Simulation summary

Calculations on the (101) surface of Ba2CdS3 (space group Pnma) with r2SCAN+rVV10 yield a surface energy per unit area of 0.68 J m⁻². Calculations on a (11-24)-oriented surface of Ba<sub>4</sub>Bi<sub>2</sub>O<sub>9</sub> (barium bismuth oxide) (space group P6<sub>3</sub>/mmc, no. 194) with r2SCAN meta-GGA yield a surface energy per unit area of 0.60 J m⁻². With r2SCAN meta-GGA, we obtain for a (101)-oriented surface of PbZrO<sub>4</sub> (lead zirconium oxide) (space group I4<sub>1</sub>/a, no. 88) a surface energy per unit area of 1.08 J m⁻². Calculations on a (011)-oriented surface of Sc<sub>6</sub>MgNi<sub>2</sub> intermetallic (space group Immm, no. 71) (spin-unpolarized) with r2SCAN meta-GGA yield a surface energy per unit area of 1.36 J m⁻². Calculations on the orthorhombic diantimony triselenide(301) surface with r2SCAN+rVV10 yield a surface energy per unit area of 0.26 J m⁻². With r2SCAN meta-GGA, we obtain for the spinel mercury thiochromite(111) surface a surface energy per unit area of 0.86 J m⁻². Calculations on a (311)-oriented surface of Gd<sub>2</sub>CdSe<sub>4</sub> (gadolinium cadmium selenide) (space group Fd-3m, no. 227) with r2SCAN+rVV10 yield a surface energy per unit area of 0.73 J m⁻². Calculations on the cubic spinel zinc orthogermanate(100) surface (space group Fd-3m, no. 227) with r2SCAN meta-GGA (remark: may be polar) yield a surface energy per unit area of 1.82 J m⁻².